Computed values

At the r²SCAN+rVV10 level, Y5Bi4Te (Immm) shows an E_f of -1.2 eV per atom.
According to r2SCAN, lithium strontium aluminum fluoride (LiSAF) has an E_f of -3.9 eV per atom.
According to r2SCAN, beta′-Mg₉Si₅ has an E_f of -0.1 eV per atom.
At the r2SCAN level, Ca₃MoN₄ (Pnma) shows an E_f of -1.1 eV per atom.
At the r2SCAN level, YNi6P4 (P-6m2) shows an E_f of -0.7 eV per atom.
At the r2SCAN level, HfNiSb (P-6m2) shows an E_f of -0.4 eV per atom.
According to r²SCAN+rVV10, Cs₃H₂I₃ (P-1) has an E_f of -1.3 eV per atom.
At the r2SCAN level, Zr₅N₆ (C2/m) shows an E_f of -1.8 eV per atom.
At the r2SCAN level, ZrRhIrSn (F-43m) shows an E_f of -0.7 eV per atom.
According to r²SCAN+rVV10, PoI (C2/m) has an E_f of -0.2 eV per atom.
According to r2SCAN, Nb₄CoAs (P4/mcc) has an E_f of -0.3 eV per atom.
According to r2SCAN, Sc₃Ru₂Ge (P4/mmm) has an E_f of -0.7 eV per atom.